Simulation summary

Crystal; System; Theory; Remark; ⁵³Cr isotropic HFCC a_iso [MHz]; ⁵³Cr dipolar hyperfine coupling A_dip (A∥ = A_iso + 2A_dip) [MHz]
Si (elemental silicon); nearest-neighbor In_Si–Crᵢ pair, charge +1, spin 2, about Cs symmetry, nucleus: Cr with 9 Si at 2.52 to 2.85 Å and 1 In at 2.61 Å, part of the defect and with the most spin; DD-PBE0 on HSE06 geometries; "transition-metal guests' couplings missed their lab check; the orbital term is left out, and may be large"; 15.4; -2.50